DFT results

Compound & Space group & Case & Functional & Remark & Result \\
\hline
MgIrCuAl & F-43m & - & DFT (r2SCAN) & - & a-axis length 6.057 angstrom \\
hexagonal Sr$_{6}$SiSn$_{2}$ (10$\bar{1}$0) & #189 & 7.5 Å film & r2SCAN+D3(BJ)+SOC & doubtful: it includes the strain energy of another functional's geometry & surface energy γ 0.74 J/m2 \\